According to DFT-r2SCAN, the neutral V_N defect (site 4 of 6) in Al5GaN6 (space group P3m1) (48-atom cell) (remark: doubtful) has a net spin moment of the cell of 0.188 μB and a largest spin moment on one atom of 0.013 μB.
According to DFT-HSE06, the S_I defect (5-fold site) in Ba4PoI4 (space group C2/m) (1 in 12) (remark: doubtful: it includes the strain energy of another functional's geometry) has a substitution energy of -1.28 eV.
According to DFT-HSE06, UK2O4 (space group I4/mmm) has a theoretical smallest direct gap of 4.140 eV.
At the WC level, a neutral Ti vacancy in LaTi2Zn9 (space group C2/m) (36-atom cell) shows a density of states within about 0.4 eV of the Fermi level of 0.544 states/eV per atom, a spin polarisation near the Fermi level of -3.45 %, a net spin moment of the cell of 5.791 μB and a largest spin moment on one atom of 1.067 μB.
At the optPBE-vdW level, Zn2Cd4BeMgTe8 (space group Cm) (remark: doubtful: it includes the strain energy of another functional's geometry) shows an energy of formation of -0.46 eV per atom.
According to PBEsol+U, PuO2 (space group Fm-3m) (remark: doubtful) has a density of states within about 0.4 eV of the Fermi level of 0.761 states/eV per atom and a spin polarisation near the Fermi level of 100 %.
According to SCAN+rVV10, the neutral V_B defect in NbBSe (space group R-3m) (24-atom cell, from the pure elements) (remark: doubtful: it includes the strain energy of another functional's geometry) has a defect formation energy of 2.40 eV.
According to DFT-r2SCAN, the (311) facet of Ag3Pt (space group Pm-3m) (6.0 Å film) has a density of states within about 0.2 eV of the Fermi level of 0.287 states/eV per atom.
At the DFT (LDA) level, the (11-20) surface of Bi2SbTe (space group R-3m) (11.5 Å film) (remark: doubtful) shows a density of states within about 0.2 eV of the Fermi level of 0.247 states/eV per atom.
At the r²SCAN+D3(BJ) level, a sheet of Cr2Ta2O11 (space group R-3m) (2 layers) shows a mean distance to the nearest neighbour of 1.715 Å, a height between the outermost atoms of 16.92 Å and a mean spacing of the layers of 8.133 Å.
At the DFT-HSE06 level, the (001) facet of Ni2TiHf2 (space group Immm) (12.6 Å film) shows a theoretical band gap of 0.00 eV.
According to SCAN+rVV10, Ti8CN4 (space group P-4m2) has a density of states within about 0.4 eV of the Fermi level of 0.513 states/eV per atom.